First-principles data

When Pt on Si's site next to interstitial Li in diamond cubic Si [Fd-3m] (charge 0, spin 1/2, about C1 symmetry, nucleus: Si with 3 Si at 2.35 to 2.38 Å, 1 Pt at 2.36 Å and 1 Li at 2.67 Å, 2.36 Å from the atom with the most spin) is calculated with DD-PBE0 on HSE06 geometries (remark: the ground state is unsure), the Voronoi spin population of the atom is 0.160 electrons.
We ran r²SCAN on HSE06 geometries on the S_O–Sr_Hf pair in monoclinic hafnium dioxide (charge -1, spin 1/2, on the O site with 3 Hf at a mean 2.08 Å, about C1 symmetry, nucleus: Hf with 6 O at 2.02 to 2.21 Å and 1 S at 2.49 Å, 2.49 Å from the atom with the most spin) (remark: this charge is never the stable one) and found that its Voronoi spin population of the atom is 0.000 electrons.
When the Mg_Si–P_Si pair in 4H-carborundum (4H polytype, charge +1, spin 1, on the quasi-cubic site of Si and the quasi-cubic site of Si, about C1 symmetry, nucleus: Si with 4 C at 1.85 to 1.88 Å, 1.85 Å from the atom with the most spin) is calculated with HSE06, the Voronoi spin population of the atom is 0.001 electrons, the PAW-sphere s spin population of the atom is -0.004 electrons, the p-projected spin magnetization within the atom's PAW sphere is -0.005 electrons and the atomic d spin population ρ_d (PAW sphere) is 0.009 electrons.